Computed values

CsKTiF6 (P312) was studied in PBEsol, where its elastic stiffness constant C33 equals 16.64 GPa, its elastic stiffness constant C44 equals 7.66 GPa, its Poisson's ratio (Voigt–Reuss–Hill average) equals 0.325, its longitudinal sound speed in the polycrystalline material equals 3.047 km/s, its shear sound speed (polycrystalline) equals 1.550 km/s and its Debye temperature from elastic constants equals 185.9 K.
Ga3AlN2P2 (Cm) (+1.5% uniaxial strain along [010], other dimensions held) was studied in PBEsol, where its lowest optical-branch frequency at the BZ center (negative for an imaginary mode) equals 79.51 cm^-1.
Within AM05, Hg3S2Se (Pmn21) (remark: doubtful: it includes the strain energy of another functional's geometry) is found to have a ΔH_f of -0.17 eV per atom.
carbon monoxide (Pnma) was studied in r²SCAN+rVV10, where its average volume per atom equals 19.1 Å3/atom.
TaCu2 (I4/mmm) was studied in LDA+SOC, where its DOS within ~0.2 eV of E_F equals 0.806 states/eV per atom and its average Fermi velocity equals 5.295 10⁵ m/s.
CaLa2Cd3 (P4/mmm) (on the lattice of CaLa2Zn3) was studied in r2SCAN (remark: without LO-TO splitting), where its top zone-centre optical mode equals 190 cm^-1.
Within HSE06, ZrNbAlC (P-6m2) is found to have a ΔH_f of -0.73 eV per atom.
Within r2SCAN, Cr3Si-type Mo3Sn ((110) biaxial strain, ε = +0.8%) is found to have a DOS within ~0.2 eV of E_F of 0.571 states/eV per atom, a strain energy of 2.586 meV/atom and an average in-plane normal stress (+ tensile, − compressive) of 3.107 GPa.